Calculations on zinc vacancies in indium gallium zinc oxide in R3m (ordered model, charge -2) with HSE (remark: its small supercell probably lowers the symmetry; a lower structure may have been missed; this charge state may not be the stable one) yield a d(vacancy–O) for the closest O of 2.07 Å, a radial distance r from the vacancy to the 2nd nearest of its neighbouring O atoms of 2.19 Å, a distance from the vacancy site to the 3rd–4th closest O atoms of 2.21 Å and a separation between the vacancy and its 5th closest O atom of 2.61 Å.
With ωB97M-V//ωB97X-D3(BJ), we obtain for the gas-phase dissociation Si(nPr)F3⁺ → Si(nPr)F2 + F⁺ (remark: not checked against measurements) an energy change on dissociation at 0 K of 13.92 eV.
Calculations on a regular Si atom (as a self-trapping site) near the interface of monoclinic HfO2(001) on amorphous SiO2 (0.6 Å into the amorphous SiO2 from interface 1, at a site bonded to 4 O) with r²SCAN (remark: one site in one model; the carrier is trapped on other atoms nearby; the same calculation in HSE06 missed its lab check) yield a (+2/0) charge transition level above the VBM of monoclinic HfO<sub>2</sub> of 0.35 eV.
Calculations on a free-standing (001) slab of polar orthorhombic (Pca21) Hf<sub>0.5</sub>Zr<sub>0.5</sub>O<sub>2</sub> with 4 cation layers (polar axis c, Hf and Zr in alternate planes, with 1 × (F⁻ added on the positive face and O replaced by F on the negative face) per 26 Å² cell) with PBEsol on r²SCAN+rVV10 geometries (remark: not checked against measurements; rough, as the bare film leaves this phase) yield a total-energy change from the pristine slab per charge pair introduced at the surfaces, with HF as reactant and H<sub>2</sub>O as product (negative = exothermic) of -1.452 eV.
Calculations on the reaction O-Sn(NMe2)3* → O-SnH(NMe2)2* + MeN=CH2 (β-hydride elimination; following O-H* + Sn(NMe2)4 → O-Sn(NMe2)3* + HNMe2; the grafted Sn is bonded to one O of the surface) on OH-terminated α-cristobalite SiO<sub>2</sub>(101), 4.9 single SiOH/nm² (1.63 nm² cell) with rev-vdW-DF2//r²SCAN+rVV10 (remark: not checked against measurements; other bonds change too) yield a reverse barrier from the adsorbed products of 1.68 eV.
With HSE, we obtain for C on Si's site next to interstitial H in diamond cubic Si in Fd-3m (charge 0, spin 1/2, about C3v symmetry, nucleus: Si with 4 Si at 2.35 to 2.37 Å, 3.86 Å from the atom with the most spin, mean of 6 alike) an atomic spin population (Voronoi partitioning) of 0.006 electrons, a l = 0 projected spin population in the atom's PAW sphere of 0.001 electrons and a spin-up minus spin-down p occupation in the atom's PAW sphere of 0.002 electrons.
With BEEF-vdW on rev-vdW-DF2 geometries, we obtain for an ordered monolayer of the phosphonic acid C2H7O3P (R-PO(OH)2 → RPO3H* + ½ H2, R = ethyl) on pristine TiN(100) (4.48 molecules per nm², 2 per cell) (remark: not checked against measurements) an energy change per molecule on reaction of the gas with the uncoated surface (negative if energy is released) of -2.74 eV and a bare-substrate work function of 3.14 eV.
With HISS, we obtain for C_O+H near the a-SiO<sub>2</sub>/a-InGaZnO<sub>4</sub> interface (model 2) (1.7 Å into the amorphous SiO2 from interface 1) (remark: one site in one model; the same calculation in HSE06 missed its lab check) a +1/0 CTL referenced to the VBM of amorphous InGaZnO<sub>4</sub> of 3.23 eV.
With HSE06 on r²SCAN+rVV10 geometries, we obtain for titanium-doped ZrO<sub>2</sub>, monoclinic P21/c polymorph, 6.25% cation-site doping (clamped to the polar phase's (111) plane at +1% biaxial strain, in its own lowest orientation, one quasi-random Zr30Ti2O64 cell) (remark: not checked against measurements) a ΔE relative to the polar Pca2_1 film of 23.1 meV per formula unit.
With HSE06 on r²SCAN geometries, we obtain for an O atom (bonded to 2 In, 1 Ga and 2 Zn; 3.29 Å from the defect) at an O vacancy holding one H (charge -1; as H on metal; the missing O was bonded to 2 Ga and 1 Zn; nearest metals In at 1.8 Å, Zn at 2.1 Å, Ga at 2.7 Å, In at 3.0 Å and Ga at 3.1 Å) in amorphous indium gallium zinc oxide with an atomic ratio of In:Ga:Zn = 1:1:2 (remark: such values missed their lab check; a learned potential made the glass; it may ionize in a larger cell; metals trap two of the electrons, and in HSE06 such forms are almost never as stable as charge +1) a ¹⁷O quadrupole coupling constant (C_Q) of -1.49 MHz.
With HSE, we obtain for V<sub>C</sub> in 3C-silicon carbide in F-43m (in its lowest form at each charge) (remark: not checked against measurements) a lowest principal value of the force dipole tensor at defect charge q = 0 (positive when it dilates the crystal) of -10.9 eV, a middle principal value of the elastic dipole tensor P<sub>ij</sub> at q = 0 (positive = expands the crystal) of -10.9 eV and a highest principal component of the elastic dipole tensor, P<sub>max</sub> (charge state 0, positive for expansion of the host) of 12.0 eV.
With ωB97M-V//ωB97X-D3(BJ), we obtain for gas-phase CO⁺ formation via e⁻ + Mo(C<sub>4</sub>H<sub>6</sub>)(CO)<sub>3</sub> → Mo(C<sub>4</sub>H<sub>6</sub>)(CO)<sub>2</sub> + CO⁺ + 2e⁻ (ligand: butadiene) (remark: not checked against measurements) a 0 K thermochemical limit for the reaction of 15.94 eV.
With r²SCAN, we obtain for an In atom (bonded to 5 O; 4.00 Å from the defect) at an O vacancy holding one H (charge -1; as H on metal; the missing O was bonded to 1 In, 1 Ga and 1 Zn; nearest metals Ga at 1.8 Å, Zn at 2.1 Å, In at 2.7 Å, In at 3.0 Å and Zn at 3.0 Å) in amorphous indium gallium zinc oxide with an atomic ratio of In:Ga:Zn = 5:1:6 (remark: not checked against measurements; a learned potential made the glass; it may ionize in a larger cell; metals trap two of the electrons, and in HSE06 such forms are almost never as stable as charge +1; includes a lasting rearrangement of the glass; without the cell's charged background, about 0.2 eV higher per unit of positive charge; with the core hole its sign may differ) an initial-state indium 1s core-electron binding energy minus its mean value in the film without defects of 0.20 eV and an initial-state indium 1s core-electron binding energy minus that of the same atom without the defect of -0.06 eV.
With r²SCAN, we obtain for a vanadium self-interstitial in vanadium trialuminide in I4/mmm (D022 structure) (remark: a host atom left its site as it relaxed) a ΔV<sub>rel</sub>, 256-site supercell of 26.0 Å³ and a d<sub>min</sub>(defect–V) of 1.72 Å.
With r²SCAN, we obtain for the 96 O atoms in amorphous indium gallium zinc oxide with an atomic ratio of In:Ga:Zn = 1:3:2 (defect-free, quenched sample 5) (remark: not checked against measurements; a learned potential made the glass) an average initial-state O 1s binding energy shift of the 24 atoms bonded to 2 Ga and 1 Zn, relative to the average over all O atoms of 0.02 eV, an average initial-state O 1s binding energy shift of the 4 atoms bonded to 2 Ga and 2 Zn, relative to the average over all O atoms of 0.48 eV, an initial-state contribution to the oxygen 1s binding-energy shift, averaged over the 6 atoms bonded to 3 Ga and referenced to the average of all oxygen atoms of 0.39 eV, an average initial-state O 1s binding energy shift of the 4 atoms bonded to 1 Ga and 2 Zn, relative to the average over all O atoms of -0.50 eV, an average initial-state O 1s binding energy shift of the 3 atoms bonded to 1 Ga and 3 Zn, relative to the average over all O atoms of 0.13 eV and an average initial-state O 1s binding energy shift of the 5 atoms bonded to 2 In and 1 Ga, relative to the average over all O atoms of -0.38 eV.
Calculations on gaseous WF2(OH)⁺ (singlet, cation of: difluoro(hydroxo)tungsten) with ωB97X-D3(BJ) (remark: a ground state's spin is unsure) yield a distance between the central W atom and a coordinating F atom of 1.790 Å, a d(W–O) of 1.760 Å, an angle subtended at W by two F atoms of 119 deg and a F–W–O interatomic angle of 120 deg.
With LAK + Landauer transport, we obtain for hcp Ru asymmetric 70° GB (10 -6 -4 1)/(8 -6 -2 -9) with interstitial O (site ranked 56 of 137 from the most stable by a learned potential, 0.99 solute atoms per nm²) (remark: the same calculation in r2SCAN missed its lab check on pure metals' clean boundaries) a Δγ<sub>GB</sub> (specific resistance change from the clean GB) of 0.137 fΩ m², a resistance–area product (RA) of 0.902 fΩ m², an average reflection probability R for electrons incident from the (10 -6 -4 1) grain of 56.1 %, an average reflection probability R for electrons incident from the (8 -6 -2 -9) grain of 61.4 % and a Landauer–Büttiker conductance per unit area of 0.6513 ×10¹⁵ S/m².
Calculations on TS2 (In(OH)<sub>2</sub>(H<sub>2</sub>O)-PH<sub>2</sub> + HF, In–P cleavage, InP cluster model, aq.) (no further explicit waters, etchant at 1 mol/L, a path on which the metal first binds the new group; at this point: In-F forms and H transfer) with B3LYP-D4/C-PCM yield an In–P distance to the leaving group of 2.569 Å, a magnitude of the imaginary wavenumber of 105 cm-1, an internuclear distance of the nascent In–F bond of 2.720 Å and a bond angle between the attacking and departing groups of 65 deg.
Calculations on gas-phase negative ion formation via e⁻ + C<sub>2</sub>HF<sub>5</sub> → CHF<sub>2</sub>CF<sub>2</sub> + F⁻ (parent molecule: pentafluoroethane) with ωB97M-V//ωB97X-D3(BJ) (remark: not checked against measurements) yield a 0 K thermochemical limit for the reaction of 2.07 eV.
With r²SCAN+rVV10, we obtain for wurtzite AlN with Cr on 16.7% of the cation sites (stress-free, one quasi-random Al40Cr8N48 cell) (remark: this method missed its lab check; the gap is narrow, which makes responses unsure) an ε<sub>∞</sub>,⊥ of 6.38 and an optical dielectric constant along the c-axis of 7.34.
Calculations on F on O's site next to a vacancy of O in Si2N2O in Cmc21 (charge +1, C1 but nearly Cs symmetry) with RPBE at r²SCAN's lattice yield an average distance between the defect F atom and 2 neighboring Si atoms of 1.807 Å.
Calculations on removal of one neutral bromine atom from RuOBr<sub>2</sub>⁺ in vacuum to leave RuOBr⁺ with ωB97M-V//ωB97X-D3(BJ) (remark: not checked against measurements; a ground state's spin is unsure) yield an energy change on dissociation at 0 K of 2.24 eV.
With B3LYP-D4/C-PCM, we obtain for aqueous-phase HF attack on a GeH(GeH<sub>3</sub>)<sub>2</sub>–H cluster representing germanium with cleavage of the Ge–H bond (no further explicit waters, etchant at 1 mol/L, direct path with no adduct) (remark: this method missed its lab check; ωB97M-V's barriers for Ge and SiGe are far above those from measured etch rates) a free energy difference at 25 °C between the two points that fix the ωB97M-V barrier (upper minus lower) of 162.4 kJ mol⁻¹.
Calculations on Ru_6/β-Mo<sub>2</sub>N(001) (bare surface) (lowest form found, unreacted with the surface) with r²SCAN+rVV10 (remark: this method missed its lab check; a larger cell may hold a lower, longer shape; rests on an intact structure that is metastable against reacting with the surface; the slab's magnetism may be an artefact) yield a per-atom dissociation energy of the supported cluster into isolated adatoms of 0.38 eV, a detachment energy of one atom to an isolated adatom of 0.45 eV, a dissociation energy into adsorbed 4-atom and 2-atom clusters of 1.28 eV and a dissociation energy into adsorbed 3-atom and 3-atom clusters of 1.38 eV.